Simulation summary

Crystal & Method & Remark & Result \\
\hline
the gas-phase reaction BH2(tBu) → BH3 + Me2C=CH2 & ωB97M(2)//PBE0-D3(BJ) & the same calculation in ωB97M-V missed its lab check; the saddle lies below the separated products & HTS − H_reactants at 298 K, single step 75.8 kJ mol⁻¹ \\
oxidative addition RhCl(PF3)2(g) + N2H4(g) → Rh(NH2)2Cl(PF3)2(g) & ωB97M-V//ωB97X-D3(BJ) & this method missed its lab check on activation energies; spin-contaminated & ΔH‡(298 K) relative to separated reactants on the singlet surface 61.3 kJ mol⁻¹ \\
homogeneous gas-phase silylation step HfI4 + SiH4 → Hf(SiH3)I3 + HI & PW6B95-D3(BJ)//ωB97X-D3(BJ) & not checked against measurements; the saddle lies below the separated products & ΔH‡(298 K) relative to separated reactants on the singlet surface 187.7 kJ mol⁻¹ \\
the gas-phase reaction BBr3 + NH3 → BBr2(NH2) + HBr & PBE0-D3(BJ) & not checked against measurements; the barrier from the reactants' complex may be much higher & enthalpy of activation at 298 K (one step, relative to separated reactants) -11.2 kJ mol⁻¹; single-step activation entropy from isolated reactants at T = 298 K, p = 1 bar -144 J/(mol K) \\